First-principles data

[MACE-MPA-0 (machine-learned potential)] CuPt₃ (I4/mmm, tetragonal): E_f = -0.09 eV/atom
[GGA-PBEsol] HgN₂ (C2/m, monoclinic) (remark: doubtful): calculated direct gap Eg,dir = 0.785 eV
[r²SCAN-L] Zn₂Pt₃V (P4/mmm, tetragonal): E_f = -0.55 eV/atom
[optB88-vdW] Tl2VF6 (Fm-3m), +0.8% uniaxial strain along [111] (remark: doubtful: the average over energy may be far from the value at the Fermi level itself, and can even change the other way): average DOS within approximately ±0.2 eV of the Fermi level = 0.874 states/eV per atom
[GFN1-xTB (tight binding)] AlGa₂InP₄ (P4̄2m, tetragonal): V/N = 22.9 Å^3/atom
[HSE] RuTa₂ (I4/mmm, tetragonal): average DOS within approximately ±0.2 eV of the Fermi level = 0.520 states/eV per atom, average vF = 5.212 10⁵ m/s
[DD-RSH-CAM] HRhS₂ (Pmn2₁, orthorhombic), -2% (010) biaxial strain (remark: doubtful: the k-points may have missed a band edge, or a crossing of bands): calculated energy band gap = 1.63 eV
[PET-OMat-S (machine-learned potential)] LaY (P6̄m2, hexagonal) (remark: without LO-TO splitting): top zone-centre optical mode = 77 cm⁻¹
[mBJ] chalcopyrite BeSiN₂, under 2.5 GPa pressure: calculated energy band gap = 5.14 eV
[LDA] AlZn₂Y₄Cd (R3̄m, rhombohedral) (remark: doubtful: it includes the strain energy of another functional's geometry): E_f = -0.36 eV/atom
[mBEEF] Al₄Cu₂CoIr (Cmm2, orthorhombic): E_f = -0.61 eV/atom
[r²SCAN] Ti2Mo3WC3 (P3m1): phonon-limited basal-plane resistivity at 300 K = 22.16 μΩ-cm, e-ph resistivity at 300 K (I ∥ c) = 27.90 μΩ-cm, EPC constant λ = 0.361, electronic mean free path ℓ at 300 K = 6.181 nm
[GGA-PBEsol] Zr₄CO (P2/m, monoclinic): Debye temperature from elastic constants = 349.2 K
[LAK] Al₃CdRu₂ (Cmmm, orthorhombic): average DOS within approximately ±0.2 eV of the Fermi level = 0.297 states/eV per atom
[GAM] Al₂GaScN₄ (Pmm2, orthorhombic): E_f = -0.56 eV/atom
[r²SCAN] Na2N3Br (P4/mbm): V/N = 16.9 Å^3/atom